Crystal & Space group & Functional & Result \\
\hline
Mg3CuGa2 & Ibam & DFT-r2SCAN & Bader volume averaged over Mg sites 7.2 Å³; Bader volume averaged over Cu sites 17.9 Å³; Bader volume averaged over Ga sites 34.7 Å³ \\
monoclinic K2Te2O5 & P2_1/c & DFT-r2SCAN & C11 64.8 GPa; C12 16.9 GPa; C13 17.2 GPa; C22 52.8 GPa; C23 21.6 GPa; C33 58.4 GPa \\
TiTaMnRu & P4mm & DFT-r2SCAN & principal component of the electric field gradient at the titanium site -0.40 ×10²¹ V/m²; asymmetry parameter η of the Ti EFG tensor 0.00; Ti quadrupolar coupling magnitude 2.41 MHz; highest zero-field quadrupole resonance frequency of the Ti nuclei 0.516 MHz; principal component of the electric field gradient at the tantalum site 1.71 ×10²¹ V/m²; asymmetry parameter η of the Ta EFG tensor 0.00 \\
monoclinic strontium vanadium oxide Sr2V3O9 & Cc & DFT-HSE06 & calculated lowest direct bandgap 3.13 eV \\
monoclinic uranium rhenium carbide U2Re2C3 & C2/m & DFT-r2SCAN & ⟨q_Bader⟩(U) 1.59 e; ⟨q_Bader⟩(Re) 0.55 e; ⟨q_Bader⟩(C) -1.43 e \\
tetragonal lithium europium phosphide Li6Eu2P5 & I4/mmm & DFT-r2SCAN & optical dielectric constant (real part, 633 nm) 8.0; absorptive part ε2 of the complex permittivity for 633 nm light 3.4 \\
tetragonal La-Hf-Nb-Ir compound LaHfNbIr2 & I-4m2 & DFT-r2SCAN & average volume per atom 21.8 Å3/atom \\
orthorhombic scandium telluride Sc3Te4 & Pbam & r2SCAN+rVV10 & C_abs/V of a small sphere in water (400–700 nm) 11 μm²/μm³; C_abs/V of a small sphere in water (700–1350 nm) 4.3 μm²/μm³ \\
triclinic C12H14O3 & P-1 & r2SCAN+rVV10 shifted to the HSE06 gap & refractive index at 52° from [001] at a wavelength of 589 nm 1.61; refractive index at 589 nm for light polarized at 33° to a 1.66; principal refractive index at 589 nm approximately along b* 1.68 \\
triclinic radium neptunium americium oxide Ra2NpAmO6 & P-1 & r2SCAN+U & average volume per atom 17.6 Å3/atom \\
Ca2GeS4 & Ama2 & DFT-r2SCAN & C44 21.2 GPa; C55 16.3 GPa; C66 16.2 GPa \\
cubic iron silicide Fe13Si3 & Pm-3m & DFT-r2SCAN & ε2 at 3 eV excluding the intraband (Drude) term 13; ε2 at 5 eV excluding the intraband (Drude) term 6.1 \\
triclinic Mo2(PO4)3 & P-1 & r2SCAN+U & effective mass of electrons 21.00 m₀ \\
triclinic lanthanum ruthenium silver nitride La8RuAg2N & P-1 & DFT-r2SCAN & La 5d partial density of states at the Fermi level per eV per La atom 1.02; La 4f partial density of states at the Fermi level per eV per La atom 0.098; Ru 4d partial density of states at the Fermi level per eV per Ru atom 0.32; Ag 4d partial density of states at the Fermi level per eV per Ag atom 0.044; N 2p partial density of states at the Fermi level per eV per N atom 0.11 \\
orthorhombic yttrium nickel germanide Y2Ni5Ge3 & Cmc2_1 & DFT-r2SCAN & ⟨q_Bader⟩(Y) 1.69 e; ⟨q_Bader⟩(Ni) -0.37 e; ⟨q_Bader⟩(Ge) -0.52 e \\
monoclinic Ba6PSe2Cl3 & C2/m & r2SCAN+rVV10 & C_abs/V of a small sphere in water (400–700 nm) 6.0 μm²/μm³; C_abs/V of a small sphere in water (700–1350 nm) 30 μm²/μm³ \\